r2SCAN molecular dynamics run on pristine Cu(100) after an uptake of 7.9 Cl atoms nm⁻², recoil ejection of CuCl from the surface, recoil of 6.533 eV along the outward normal given to the entire CuCl group with the ligands it shares with neighbours, 8 Cu–Cu, 1 Cu–Cl and 3 Cl–Cu surface bonds, Cu 1.66 Å beneath the top atom, cell area 1.01 nm², 0 K, one trajectory finished: m(CuCl) within the atomic spheres at t = 129.41 fs = 0.00 μB, m(CuCl) within the atomic spheres at t = 154.88 fs = 0.00 μB, m(CuCl) within the atomic spheres at t = 179.69 fs = 0.00 μB, m(CuCl) within the atomic spheres at t = 212.71 fs = 0.00 μB, m(CuCl) within the atomic spheres at t = 257.17 fs = 0.00 μB